First-principles data

DFT (PBEsol) predicts that triclinic Ba2PbAs2O8 [No. 1] has an alloy formation enthalpy from the C2 parent compounds Pb3As2O8 and Ba3As2O8 of 2.572 meV/atom.